Computed values

LaAuSb2 (space group P4/nmm) by r2SCAN + spin-orbit coupling (remark: The undoped crystal's own electrons and holes change the coefficient by 10 μV/K or more up to 10²¹ per cm³ at 300 K, up to 10²¹ at 600 K and up to 10²¹ at 900 K, and the second set's often at heavier doping and lower temperature too. Those values, of which some even have their sign reversed, hang on the overlap, and on giving electrons and holes the same relaxation time. r2SCAN can close a real gap. HSE06 gives these bands no gap) => intrinsic electrical conductivity divided by the relaxation time at 300 K 370 ×10¹⁸ per Ω m s, intrinsic electrical conductivity divided by the relaxation time at 600 K 360 ×10¹⁸ per Ω m s, intrinsic electrical conductivity divided by the relaxation time at 900 K 350 ×10¹⁸ per Ω m s